Calculated properties

formula & space group & system & method & remark & result \\
\hline
adlayer of HfCp on Si-terminated HfSi(210) (axes b < c < a) & - & supercell area of 2.14 nm² & RPBE//rev-vdW-DF2 & not checked against measurements; at best metastable in rev-vdW-DF2; a forced packing, past saturation & average formation energy per adsorbate at a coverage of 5.6 nm⁻², relative to bulk Hf and gas-phase CH$_4$ and H$_2$ 7.37 eV \\
indium gallium zinc oxide & P2/m & $\mathrm{V_{O}}$-$\mathrm{V_{O}}$ complex, Ga and Zn ordered in rows, charge +1, spin 1/2, on the O site with 3 In and 1 Zn at a mean 2.12 Å and the O site with 3 In and 1 Zn at a mean 2.12 Å, about C2h symmetry, nucleus: In with 5 O at 2.12 to 2.20 Å, with the most spin, mean of 2 alike & HSE06 & this charge is never the stable one & NQCC of ¹¹⁵In 153 MHz; asymmetry of the EFG tensor 0.20; local spin population from Voronoi analysis 0.137 electrons; spin-up minus spin-down s occupation in the atom's PAW sphere 0.040 electrons; p-orbital spin population in the atom's PAW sphere 0.025 electrons; d-projected spin magnetization within the atom's PAW sphere 0.007 electrons \\